Computed values

Compound & Space group & Theory & Formation energy [eV per atom] \\
\hline
In₃Al₃Sb₂As₄ & P3m1, No. 156 & optB88-vdW & -0.29 \\
Cd₂Ge₂Sb₃P & C2, No. 5 & PET-MAD-S 1.6 (machine-learned potential) & -0.03 \\
CdAlSbTe & R3m & SevenNet-l3i5 (machine-learned potential) & -0.31 \\
ScAgLi₂ & Fm3̄m, No. 225 & DFT-LDA & 0.00 \\